Simulation summary

[Boltzmann equation in PET-OMat, on a structure that the potential relaxed and DFT didn't] FeCo2O4 (P4_122), temperature: 300, grain: 50: orientationally averaged lattice thermal conductivity κ_lat with grain-boundary scattering (d = 50 nm, T = 300 K, ML potential, BTE) = 7.67 W/(m·K)